MgSO4 (space group Pmn21), neutral O vacancy (site 1 of 3), 24-atom cell, from the pure elements / DFT (PBEsol) / energy of formation: 2.8 eV
Cs2Ni3S4 (space group P63/mmc), Br substituting for S (site 1 of 2), 1 in 16 / DFT-LDA (remark: doubtful: the moment doesn't fit the electron count, so bands are partly filled on this k-mesh) / net spin magnetic moment per cell: 0.875 μ_B / largest local magnetic moment (spin contribution): 0.183 μ_B
orthorhombic AgKCO3 (space group Pcca, #54), neutral native oxygen interstitial, 24-atom cell / DFT (PBEsol) / calculated largest energy gap near the Fermi level: 1.124 eV / calculated HOMO-LUMO gap: 0.045 eV
monoclinic MgBa2O3 (space group C2/c, #15), (001) face, 12.5 Å film / rigid-ion Morse (force field) / E_surf: 0.9 J/m2
full-Heusler SnCo2Mn, arsenic dopant on a manganese site, 1 in 8 / MACE-MPA-0 (machine-learned potential) / substitution energy E_sub: 1.0 eV
tetragonal WMoO6 (space group P4mm, #99), neutral molybdenum-site vacancy, 32-atom cell / HSEsol / largest local magnetic moment (spin contribution): 0.240 μ_B
monoclinic Sb2CrS6 (space group C2/m, #12), 2D slab, 1 layer / BEEF-vdW / DOS near E_F (about ±0.2 eV): 0.382 states/eV per atom / spin polarisation in the vicinity of the Fermi level: -33.28 % / largest local magnetic moment (spin contribution): 2.638 μ_B
orthorhombic ZnBaO2 (space group Pna21, #33), (100) face, 15.8 Å film / HISS / electron affinity χ: 0.5 eV